Computed values

formula; symmetry; functional; net magnetization [Bohr magnetons per atom]
Ag3 O13 W4; I4/mmm, No. 139; r2SCAN; 0.00